First-principles data

With ωB97M-V//ωB97X-D3(BJ), we obtain for gaseous c-C4H2F6 (name: 1,1,2,2,3,3-hexafluorocyclobutane) a change in the cation's energy on relaxing from the neutral's geometry (the cation is rearranged) of -1.16 eV.
Calculations on gaseous InFI2 (name: fluorodiiodoindium) with ωB97M-V//ωB97X-D3(BJ) yield a change in the cation's energy on relaxing from the neutral's geometry of -0.49 eV and a change in the anion's energy on relaxing from the neutral's geometry of -1.23 eV.
Calculations on gaseous MoF (name: molybdenum monofluoride) with ωB97M-V//ωB97X-D3(BJ) yield a change in the cation's energy on relaxing from the neutral's geometry of -0.06 eV.
With ωB97M-V//ωB97X-D3(BJ), we obtain for gaseous CCl2I2 (name: dichlorodiiodomethane) a change in the cation's energy on relaxing from the neutral's geometry (the cation is rearranged) of -0.33 eV and a change in the anion's energy on relaxing from the neutral's geometry of -0.81 eV.